{"compound": "orthorhombic TaCr2C", "space_group": "Cmmm", "method": "PBEsol", "remark": "without LO-TO splitting", "highest phonon wavenumber at q = 0 (without LO–TO splitting) [1/cm]": 735}
{"compound": "hexagonal YCuPb", "space_group": "P63/mmc", "method": "SevenNet-0 (machine-learned potential)", "remark": "without LO-TO splitting", "highest phonon wavenumber at q = 0 (without LO–TO splitting) [1/cm]": 156}
{"compound": "BaCdPF", "space_group": "P4/nmm", "method": "SevenNet-0 (machine-learned potential)", "remark": "without LO-TO splitting", "highest phonon wavenumber at q = 0 (without LO–TO splitting) [1/cm]": 281}
{"compound": "Cd2Zn3S2Te3", "space_group": "R3m", "method": "PET-OMat-S+D3(BJ) (machine-learned potential)", "remark": "without LO-TO splitting", "highest phonon wavenumber at q = 0 (without LO–TO splitting) [1/cm]": 311}
{"compound": "tetragonal PtS", "system": "-0.75% biaxial strain in the (001) plane", "method": "PET-OMAD-S (machine-learned potential)", "remark": "without LO-TO splitting", "highest phonon wavenumber at q = 0 (without LO–TO splitting) [1/cm]": 462}
{"compound": "rhombohedral IrCu3Al3", "space_group": "R3m", "method": "SevenNet-l3i5 (machine-learned potential)", "remark": "without LO-TO splitting", "highest phonon wavenumber at q = 0 (without LO–TO splitting) [1/cm]": 402}
{"compound": "Hf4CoNi3Si4", "space_group": "Pmm2", "method": "PET-OMat-S (machine-learned potential)", "remark": "without LO-TO splitting", "highest phonon wavenumber at q = 0 (without LO–TO splitting) [1/cm]": 364}
{"compound": "tetragonal Fe3Au2", "space_group": "P4/mmm", "method": "MACE-MPA-0 (machine-learned potential)", "remark": "without LO-TO splitting", "highest phonon wavenumber at q = 0 (without LO–TO splitting) [1/cm]": 211}
{"compound": "orthorhombic ordered Cd0.2Hg0.8S0.4Se0.6", "space_group": "Imm2", "method": "Stillinger-Weber (force field)", "remark": "without LO-TO splitting", "highest phonon wavenumber at q = 0 (without LO–TO splitting) [1/cm]": 341}
{"compound": "Zn2Hg2SSe3", "space_group": "P-421m", "method": "SevenNet-0+D3(BJ) (machine-learned potential)", "remark": "without LO-TO splitting", "highest phonon wavenumber at q = 0 (without LO–TO splitting) [1/cm]": 266}
{"compound": "Zr7Ni6", "space_group": "R-3m", "method": "SevenNet-l3i5 (machine-learned potential)", "remark": "without LO-TO splitting", "highest phonon wavenumber at q = 0 (without LO–TO splitting) [1/cm]": 238}
{"compound": "tetragonal Y3Co2Zn", "space_group": "P4/mmm", "method": "r2SCAN", "remark": "without LO-TO splitting", "highest phonon wavenumber at q = 0 (without LO–TO splitting) [1/cm]": 178}
{"compound": "GaBN2", "space_group": "R3m", "method": "HSE06", "remark": "without LO-TO splitting", "highest phonon wavenumber at q = 0 (without LO–TO splitting) [1/cm]": 1093}
{"compound": "orthorhombic RuCrAs2", "space_group": "Pmc21", "method": "SevenNet-0 (machine-learned potential)", "remark": "without LO-TO splitting", "highest phonon wavenumber at q = 0 (without LO–TO splitting) [1/cm]": 231}
{"compound": "monoclinic ordered HgIn0.5Al0.5Cl2", "space_group": "Cm", "method": "r2SCAN", "remark": "without LO-TO splitting", "highest phonon wavenumber at q = 0 (without LO–TO splitting) [1/cm]": 498}
{"compound": "Ba4HgPb2", "space_group": "R-3m", "method": "PBEsol", "remark": "without LO-TO splitting", "highest phonon wavenumber at q = 0 (without LO–TO splitting) [1/cm]": 81}
{"compound": "tetragonal Ba2GaO4", "space_group": "I4/mmm", "method": "SevenNet-l3i5 (machine-learned potential)", "remark": "without LO-TO splitting", "highest phonon wavenumber at q = 0 (without LO–TO splitting) [1/cm]": 443}
{"compound": "rhombohedral CuMn2IO6", "space_group": "R3", "method": "CHGNet 0.3.0 (machine-learned potential)", "remark": "without LO-TO splitting", "highest phonon wavenumber at q = 0 (without LO–TO splitting) [1/cm]": 500}
{"compound": "cubic Be4FeSi", "space_group": "F-43m", "method": "PET-OMat-S (machine-learned potential)", "remark": "without LO-TO splitting", "highest phonon wavenumber at q = 0 (without LO–TO splitting) [1/cm]": 941}
{"compound": "monoclinic YNi7Al4", "space_group": "Pm", "method": "MACE-MPA-0 (machine-learned potential)", "remark": "without LO-TO splitting", "highest phonon wavenumber at q = 0 (without LO–TO splitting) [1/cm]": 357}
{"compound": "hexagonal YRu", "space_group": "P63/mmc", "method": "HSE06", "remark": "without LO-TO splitting", "highest phonon wavenumber at q = 0 (without LO–TO splitting) [1/cm]": 326}
{"compound": "Al7PAs4Sb2", "space_group": "R3m", "method": "PBEsol", "remark": "without LO-TO splitting", "highest phonon wavenumber at q = 0 (without LO–TO splitting) [1/cm]": 428}
{"compound": "rhombohedral As4Se3", "space_group": "R-3m", "method": "rev-vdW-DF2", "remark": "without LO-TO splitting", "highest phonon wavenumber at q = 0 (without LO–TO splitting) [1/cm]": 261}
{"compound": "cubic SrCaFePbO6", "space_group": "F-43m", "method": "CHGNet 0.3.0 (machine-learned potential)", "remark": "without LO-TO splitting", "highest phonon wavenumber at q = 0 (without LO–TO splitting) [1/cm]": 659}
{"compound": "tetragonal Zn2AuGaSe4", "space_group": "I-42m", "method": "PET-MAD-S 1.6 (machine-learned potential)", "remark": "without LO-TO splitting", "highest phonon wavenumber at q = 0 (without LO–TO splitting) [1/cm]": 243}
{"compound": "tetragonal Nb3Mn2Ag", "space_group": "P4/mmm", "method": "PBEsol", "remark": "without LO-TO splitting", "highest phonon wavenumber at q = 0 (without LO–TO splitting) [1/cm]": 283}
{"compound": "trigonal HfTaSi2C4", "space_group": "P3m1", "method": "PET-OMat-S (machine-learned potential)", "remark": "without LO-TO splitting", "highest phonon wavenumber at q = 0 (without LO–TO splitting) [1/cm]": 772}
{"compound": "TiNi5", "space_group": "Cmmm", "method": "HSE06", "remark": "without LO-TO splitting", "highest phonon wavenumber at q = 0 (without LO–TO splitting) [1/cm]": 277}
{"compound": "trigonal Ca6SO2F6", "space_group": "P-31m", "method": "SevenNet-l3i5+D3(BJ) (machine-learned potential)", "remark": "without LO-TO splitting", "highest phonon wavenumber at q = 0 (without LO–TO splitting) [1/cm]": 398}
{"compound": "orthorhombic Fe3Pd", "space_group": "Pmmn", "method": "PET-OMat-S (machine-learned potential)", "remark": "without LO-TO splitting", "highest phonon wavenumber at q = 0 (without LO–TO splitting) [1/cm]": 256}
{"compound": "tetragonal WIr5Al4", "space_group": "P4/mmm", "method": "PBEsol", "remark": "without LO-TO splitting", "highest phonon wavenumber at q = 0 (without LO–TO splitting) [1/cm]": 442}
{"compound": "tetragonal Ti2MnIr2CoAl2", "space_group": "P-4m2", "method": "MACE-MPA-0 (machine-learned potential)", "remark": "without LO-TO splitting", "highest phonon wavenumber at q = 0 (without LO–TO splitting) [1/cm]": 333}